| compound | space group | system | theory | remark | result |
|---|---|---|---|---|---|
| amorphous In-Ga-Zn-O (In:Ga:Zn = 2:1:2) | - | Zn atom (bonded to 4 O; 2.69 Å from the defect) at an O vacancy holding one H (charge +1; as H on metal; the missing O was bonded to 1 Ga and 3 Zn; nearest metals Zn at 2.0 Å, Zn at 2.2 Å, Ga at 2.3 Å, Zn at 2.7 Å and Zn at 3.3 Å) | HSE06 on r2SCAN geometries | such values missed their lab check; a learned potential made the glass | ⁶⁷Zn quadrupole coupling constant (C_Q) -30.9 MHz |
| baddeleyite-type HfO2 | - | vacancy–Y defect pair (V_O–Y_Hf), on O bonded to 3 Hf at 2.08 Å on average, magnetization 0 μB per cell at charge -1 and 1 μB per cell at charge -2 | HISS | the pair isn't bound at some charges; such values missed their lab check | optical ionization energy (vertical) for electron detrapping from charge -2 1.11 eV |
| Zr substituting for Al at the Σ5 (310)[001] symmetric tilt grain boundary in θ-CuAl2 | - | solute swapped for an Al atom 1.6 Å from the plane of the boundary, one per 0.91 nm² of boundary area | DFT-r2SCAN | not checked against measurements | E_seg vs. substitutional solute in bulk CuAl2 (E_seg < 0: segregation favored) 0.12 eV |
| gaseous La(SiMe3)Cl2 | - | name: dichloro(trimethylsilyl)lanthanum | PBE0-D3(BJ)//ωB97X-D3(BJ) | not checked against measurements | vertical ionisation energy (VIE) 7.52 eV; IP_ad 6.73 eV; EA (vertical) 0.81 eV; adiabatic electron affinity (rearranged anion) 1.25 eV; vertical detachment energy (VDE) of the structurally rearranged anion 1.52 eV |
| zinc blende GaP | - | Ga-site Hf, minimum-energy configuration at every charge state | DD-r2SCAN | not checked against measurements | relaxation volume in charge state -1 with the Fermi level at the valence band maximum 11.0 Å³; Ω_rel for q = -1 with EF at the conduction-band minimum 13.8 Å³; change in formation energy per unit tensile biaxial strain in the (001) plane for charge state -1 with the Fermi level at the valence band maximum -71 meV/%; strain coefficient of the formation energy for uniaxial stress along [110], tension positive, charge state q = -1, EF = VBM -35 meV/% |
| Si2N2O | #36 | P–F defect pair (P_Si–F_O), charge -1, spin 1/2, about C1 symmetry, nucleus: Si with 1 O at 1.63 Å and 3 N at 1.70 to 1.73 Å, 4.7 Å from the atom with the most spin | DD-PBE0 on HSE06 geometries | this charge is never the stable one | Voronoi spin population of the atom 0.011 electrons |
| HfZrO4 | #7 | W–N defect pair (W_Hf–N_O), polar orthorhombic phase, Hf and Zr in alternate (001) planes, charge +3, at a 3-fold site of O, C1 symmetry, local vibrational mode: the 2nd highest of 2 | DFT-r2SCAN | its lab check passed, but had no case like this; the structure may be metastable in r2SCAN; may lie within the host's longitudinal optical band | Δω_harm (¹⁴N → ¹⁵N at the defect N) -13.8 cm-1; harmonic wavenumber shift Δν for ¹⁸O-for-¹⁶O substitution at one oxygen atom 1.46 Å from the defect's nitrogen -21.5 cm-1 |
| yttrium-doped HfO2 in the polar Pca2_1 phase, Y on 6.25% of cation sites with compensating V_O on 1.56% of O sites | - | 0% biaxial strain relative to the polar phase's (001) plane, lowest-energy orientation for this phase, one Hf30Y2O63 SQS cell | DFT-PBEsol | not checked against measurements | shortest edge length of the pseudo-cubic unit cell 5.033 Å; median of the three pseudocubic lattice parameters 5.071 Å; longest pseudocubic lattice parameter 5.241 Å |
| alpha-cristobalite SiO2 (101) surface, single silanol coverage 4.9 /nm² | - | reaction O-VCl3* + NH3 → O-VCl2(NH2)* + HCl (co-reactant's ligand exchange; following O-H* + VCl4 → O-VCl3* + HCl; the grafted V is bonded to one O and one OH of the surface), surface cell area 1.63 nm² | transition-state theory on rev-vdW-DF2//r2SCAN+rVV10 | r2SCAN+rVV10 missed its lab check on barriers; a lower path may exist; the products lie above the transition state | decadic logarithm of the rate per available site in 1/s, from the gas phase over the barrier, at 1 Torr and 300 °C -0.8; decadic logarithm of the rate per available site in 1/s, from the gas phase over the barrier, at 1 Torr and 400 °C -0.4; common logarithm of the rate constant in s⁻¹ for the adsorbed reactant to cross the barrier at 100 °C -7.5; common logarithm of the rate constant in s⁻¹ for the adsorbed reactant to cross the barrier at 200 °C -3.4; common logarithm of the rate constant in s⁻¹ for the adsorbed reactant to cross the barrier at 300 °C -0.7; common logarithm of the rate constant in s⁻¹ for the adsorbed reactant to cross the barrier at 400 °C 1.2 |
| HfAu3 | Pmmn | (010) top surface, current along [100], single crystal with fully diffuse surfaces, with the a axis shorter than b | r2SCAN + a Boltzmann size-effect model | not checked against measurements; its bulk resistivity comes from a calculation that missed its lab check | square-wire resistivity at 295 K and 5 nm linewidth 59.8 μΩ cm; square-wire resistivity at 295 K and 10 nm linewidth 39.6 μΩ cm; square-wire resistivity at 295 K and 20 nm linewidth 29.9 μΩ cm |
| zinc-blende ZnSe | F-43m | vacancy of Se, net spin 0 μB at charge +2 and 1 μB at charge +1 | HSE06 + one-dimensional multiphonon theory | one charge is never the lowest (negative U); one vibration describes it poorly; from an extrapolated curve; near or past the s-wave limit, so it only shows fast capture; such values missed their lab check badly, and real capture can be far faster | σn (direct multiphonon, 300 K, q = +2) 2.6e-12 cm²; σn (direct multiphonon, 150 K, q = +2) 3.5e-12 cm²; σn (direct multiphonon, 450 K, q = +2) 1.9e-12 cm²; Cn (300 K, direct multiphonon capture, defect charge q = +2 before capture) 8.5e-05 cm³/s; local Arrhenius activation energy of the electron-capture cross-section σn at about 300 K, trap charge +2 before capture -0.02 eV |
| reaction Ru(CH3)Cp(CO)2* → RuCp(CO)2* + CH3* on Ru(0001) precovered with 10.1 O per nm² | - | 1.59 nm² surface supercell | r2SCAN+rVV10//rev-vdW-DF2 | the same calculation in rev-vdW-DF2 missed its lab check on clean surfaces' barriers | ETS − EIS, with the adsorbed reactant as initial state 1.50 eV |
| LaF3 (0001) surface | - | ligand transfer F* + Zn(C2H5)2 → C2H5* + ZnF(C2H5), which hands C2H5 to a top La atom (originally bonded to 9 F), surface unit cell of 1.33 nm² | rev-vdW-DF2//r2SCAN+rVV10 | not checked against measurements | E_ads before reaction (negative = bound) -0.52 eV; energy of the separated products relative to the separated reactants 1.76 eV; reaction energy to the adsorbed products, referenced to the separated reactants, excluding desorption 1.03 eV; E_des(product) 0.74 eV |
| Ru2Al3 | I4/mmm | S migration by the interstitial mechanism, at the highest saddle for diffusion in three dimensions, S next to 2 Al and 3 Ru | DFT-r2SCAN | - | energy ħω of the lower of the two S modes transverse to the diffusion path (frozen lattice) 52 meV; upper local-mode energy ħω_⊥ of sulfur transverse to the path (frozen host) 66 meV |
| clean (110) facet of RuAl | - | ordered monolayer of the alkyne C10H18 (R-C≡CH → RCC* + ½ H2, R = octyl), Γ = 5.32 molecules nm⁻², 2/cell | rev-vdW-DF2 | r2SCAN+rVV10's magnetism here may be an artefact | total number of gauche linkages in the tails 0 per cell; average number of bonds between adsorbate and surface, Nb 5 per molecule; average length of the bonds between the molecule's carbon and surface ruthenium 2.10 Å; average length of the bonds between the molecule's carbon and surface aluminum 2.20 Å |
| InP | #216 | S_P at the perfect screw dislocation, Burgers vector 1/2⟨110⟩, line along ⟨110⟩, core structure: glide set, reconstructed with a double period, one defect per 16.7 Å of line | DFT-r2SCAN | this method missed its lab check in Si; the core shifts or is rebuilt, so it depends on the defects' spacing | dislocation binding energy for a Fermi level 0.25 eV above the valence band maximum, positive if attractive 0.36 eV; dislocation binding energy for a Fermi level 0.93 eV above the valence band maximum, positive if attractive 0.59 eV |